Simulation summary

Compound, Symmetry, System, Theory, Result
Ga₂AgNaO₄, "I4̄, no. 82", -, Boltzmann equation in r2SCAN, "proportion of κ_L due to wave-like phonon tunnelling at 300 K (Boltzmann equation, r2SCAN) 7.97 %; κ_ph anisotropy ratio (max/min, 300 K, r2SCAN-BTE) 1.16; worst-direction phonon thermal conductivity k_ph at 300 K (Boltzmann transport, r2SCAN) 3.01 W/m·K; average phonon broadening relative to mode frequency at 300 K from the BTE with the r2SCAN functional 3.08 %; r2SCAN BTE lattice thermal conductivity at 300 K, averaged over x, y and z 3.33 W/m·K"
SnCu₂TeS₂, "Imm2, no. 44", -, r2SCAN, modulus of elasticity in shear 27 GPa; Young's modulus E 71 GPa
Bi₂SrO₆, "P3̄1m, no. 162", -, HSE06, heat of formation -1.3 eV atom⁻¹
MoYO₃, "Pnma, no. 62", -, r2SCAN, volume 12 A^3/atom
V5S8, C2/m, -, r2SCAN+rVV10, modulus of elasticity in shear 54 GPa; Young's modulus E 130 GPa
Y3PdAl3Si2, P-62m, (21-31) surface, r2SCAN, E_surf 1.4 J/m^2
HfSi, Cmcm, -, r2SCAN, modulus of elasticity in shear 102 GPa; Young's modulus E 254 GPa
In₂Pt₂Sc, "P3̄m1, no. 164", -, r2SCAN, heat of formation -0.9 eV atom⁻¹